First-principles data

compound  space group  theory  bulk modulus B$_0$ [GPa]
VRhNi$_2$  P4/mmm  PET-OMat-S (machine-learned potential)  214